Task: estimate the DFT-PBEsol result for trigonal GeSi2C2Sn [No. 156] (+1.8% shear deformation between [1-100] and [11-20]).
Answer: average DOS within approximately ±0.2 eV of the Fermi level 0.167 states/eV per atom, (ρλ)_avg over directions 29.14 10⁻¹⁶ Ω m², total energy per atom referenced to zero strain 0.556 meV/atom and shear stress component 0.900 GPa

Q: What does DFT-PBEsol give for monoclinic SrCaN4 [No. 5] (ε_[010] = -1%, uniaxial)?
A: The average DOS within approximately ±0.2 eV of the Fermi level is 0.424 states/eV per atom, the total energy per atom referenced to zero strain is 0.227 meV/atom and the axial stress under uniaxial loading (tensile positive) is -0.634 GPa.

Task: estimate the DFT-r2SCAN result for tetragonal NaFeI4 [No. 82] (remark: not the ground state).
Answer: wavenumber of the lowest-lying optical phonon at the Brillouin zone centre (negative if imaginary) 17.54 1/cm

Q: What does PET-OMat-S+D3(BJ) (machine-learned potential) give for trigonal Cd6Hg2Se5Te3 [No. 156]?
A: The bulk modulus K is 45 GPa.